First-principles data

Within DFT (r2SCAN), Zn₂NbHf₃ [#123] is found to have a real part of the dielectric constant at a wavelength of 633 nm of 4.1 and an ε″(633 nm) of 19.
Within DFT (r2SCAN), Ir₈Y₃Ca [#160] is found to have a real part of the dielectric constant at a wavelength of 633 nm of -14 and an ε″(633 nm) of 36.
Within DFT (r2SCAN), W₄GaS₈ [#216] is found to have a real part of the dielectric constant at a wavelength of 633 nm of 13 and an ε″(633 nm) of 1.9.
Within DFT (r2SCAN), BiPd₆Sb [#51] is found to have a real part of the dielectric constant at a wavelength of 633 nm of -5.5 and an ε″(633 nm) of 19.
Within DFT (r2SCAN), AlSc₇ [#225] is found to have a real part of the dielectric constant at a wavelength of 633 nm of -7.7 and an ε″(633 nm) of 12.
Co₂MgY₂ [#127] was studied in DFT (r2SCAN), where its real part of the dielectric constant at a wavelength of 633 nm equals -2.8 and its ε″(633 nm) equals 21.
Within DFT (r2SCAN), RhMgSrGe₂ [#119] is found to have a real part of the dielectric constant at a wavelength of 633 nm of 3.5 and an ε″(633 nm) of 9.7.
Within DFT (r2SCAN), Pd3Pt3Al2 [Pmmm] is found to have a real part of the dielectric constant at a wavelength of 633 nm of 1.0 and an ε″(633 nm) of 36.
Within DFT (r2SCAN), Pt₂MnTi [#123] is found to have a real part of the dielectric constant at a wavelength of 633 nm of 9.3 and an ε″(633 nm) of 40.
Zn₂Fe₆C [#123] was studied in DFT (r2SCAN), where its real part of the dielectric constant at a wavelength of 633 nm equals -6.5 and its ε″(633 nm) equals 20.
IrRhCa₂N₂ [#47] was studied in DFT (r2SCAN), where its real part of the dielectric constant at a wavelength of 633 nm equals -4.1 and its ε″(633 nm) equals 5.1.
RuBaGe [#129] was studied in r²SCAN+rVV10, where its real part of the dielectric constant at a wavelength of 633 nm equals 3.9 and its ε″(633 nm) equals 12.